TiFeZn in P3m1 by r²SCAN → net spin moment 0.38 Bohr magnetons per atom
LuYMn4 in F-43m by r²SCAN → net spin moment 0.00 Bohr magnetons per atom